AlBaSi (P$\bar{6}$m2) by anisotropic Eliashberg theory in PBEsol -> superconducting transition temperature from anisotropic Eliashberg theory 3.7 K
SrZn2As2 (P-3m1) by HSE06 -> formation energy -0.79 eV atom⁻¹
RuTh (Pnma) by r²SCAN -> net magnetic moment μ 0.00 Bohr magnetons per atom
BiSiS$_{3}$ (P2$_{1}$/c) by r2SCAN+rVV10 -> cell volume per atom 22.9 Å³ per atom